## KCdN3O6 in R3, rhombohedral
r2SCAN results
heat of formation: -0.71 eV/atom

## Al4B3Sb3As4 in R3m
PET-MAD-S 1.6 (machine-learned potential) results
lowest Γ-point phonon frequency excluding acoustic modes (imaginary reported as negative): 37.84 cm-1

## spinel ZnGa2O4
TASK results
electron effective mass: 0.30 m0

## S in P-1, triclinic, under 1 GPa
r2SCAN+D3(BJ) results
largest S–ligand distance in the first coordination shell: 2.051 Å
ΔV/V0: -6.948 %

## Ti2Co7 in Fmmm, orthorhombic
r2SCAN results
remark: doubtful
DOS within ~0.2 eV of EF: 0.888 states/eV per atom
DOS spin polarization near EF: -47.08 %
maximum local spin moment: 1.816 Bohr magnetons

## Mn3Fe2Pd in P3m1
r2SCAN results
remark: not the ground state
C13: 35.86 GPa
C33: 253.3 GPa
C44: 38.73 GPa
maximum local spin moment: 3.900 Bohr magnetons
ν (Hill average): 0.328
longitudinal sound velocity vl (polycrystalline): 4.533 km s⁻¹

## MgCdRh8Zn4Si2 in I4/mmm, tetragonal
optPBE-vdW results
calculated band gap: 0.00 eV

## C2P2Te3 in Pnma, orthorhombic
LDA results
hole effective mass (harmonic mean over directions): 0.821 m0